Computed values

Calculations on YLuTa2O8 (yttrium lutetium tantalum oxide) (space group No. 5) (+1.2% (001) biaxial strain) with HSE06@PBE yield a computed band-gap energy of 6.07 eV. Calculations on silver(I) selenide (space group No. 225) (+1.2% (001) biaxial strain) with DFT-PBE (remark: without LO-TO splitting) yield a highest-frequency Γ mode without LO–TO splitting of 74 1/cm. With DFT-PBE, we obtain for rocksalt scandium mononitride (space group No. 225) a longitudinal wave velocity of the polycrystalline aggregate of 9.752 km s⁻¹, a transverse wave speed cT in a polycrystalline solid of 6.040 km s⁻¹ and a Debye temperature from elastic constants of 879.3 K. When it is measured, the Debye temperature is 721 K. Calculations on ordered Sn0.5Si0.5Sb (space group No. 160) with PBE+D3(BJ) (remark: doubtful: differences from other cells or methods may come from unequal k-meshes, smearings or other settings) yield a softest optical mode frequency at q = 0 (negative if unstable) of 31.11 1/cm. Calculations on CsNbSe3 (cesium niobium selenide) (space group No. 221) with DFT (LDA) yield a DOS near EF (about ±0.2 eV) of 0.442 states/eV per atom. Calculations on caesium chloride (space group No. 194) with DFT-PBEsol yield a relative energy (rocksalt phase = 0) of 44.15 meV atom⁻¹. Calculations on Ba3TaPb2O9 (barium tantalum lead oxide) (space group No. 123) (at the lattice parameters of Ba3TaTi2O9) with DFT (r2SCAN) yield a computed band-gap energy of 0.00 eV. With DFT-PBE, we obtain for silicon dioxide (space group No. 180) (-1.5% (10-10) biaxial strain) a computed band-gap energy of 5.59 eV. Measurements on unstrained SiO2 (phase not stated) find a band gap of 9.0 eV (300 K).